With PBEsol, we obtain for the band of the bend of OH bonded to Hf (mixed with the torsion of OH bonded to Si; one mode per cell) at the reacting site after the step Hf-O-H* + AlMe3 → Hf-O-AlMe2* + CH4 (earlier: HfCl4 binds at O-H and loses Cl as HCl, then H2O replaces the grafted group's Cl with OH, releasing HCl (three times)) on hydroxylated α-cristobalite SiO$_{2}$(101) (single silanols, 4.9 OH/nm²) (1.6 nm² cell) (remark: such values missed their lab check in r2SCAN+rVV10; the product may have lower forms; less sure, as it couples to atoms that were held) a ν̃_harm of 471 1/cm.